DFT results

Task: estimate the r2SCAN shifted to the HSE06 gap result for SrEu2V2O8 (R-3m).
Answer: computed E_onset − E_g 0.06 eV, direct absorption edge (α = 10 μm⁻¹) 1.83 eV, coefficient of direct absorption for 589 nm light 42 per μm and ideal solar cell efficiency η (thickness L = 0.5 μm, direct absorption) 24.2 %

Task: estimate the HSE06 result for Ce2 O11 Te4 (C2/c).
Answer: computed minimum direct band gap 3.07 eV

Task: estimate the r²SCAN result for Al1 Sc2 Zn5 (Amm2).
Answer: ρλ product along the least favorable axis 18.8 ×10⁻¹⁶ Ω m²

Task: estimate the r²SCAN result for Sm3Tl5 (Cmcm).
Answer: mean Bader basin volume V_Bader of Sm 21.6 Å3 and mean Bader basin volume V_Bader of Tl 31.2 Å3

Task: estimate the r2SCAN+U result for Cl8 Na1 Pu2 Tl1 (P2/m).
Answer: average volume per atom 31.9 A^3/atom

Task: estimate the r2SCAN with spin–orbit coupling result for Ba2 S6 Sc1 Ta1 (R-3m).
Answer: valence-band spin-splitting energy 0.00 meV, VB spin-splitting coefficient α 0.00 eV Å, CB spin splitting 0.00 meV and linear spin-splitting coefficient of the conduction band 0.00 eV Å

Q: What does r²SCAN give for P6 Pt4 Sr1 (C2/c)?
A: The electron band mass is 0.32 mₑ.

Task: estimate the r2SCAN+rVV10 result for KBiZn2Cl8 (R-3).
Answer: E(VB) − E(VB−1) 0.16 eV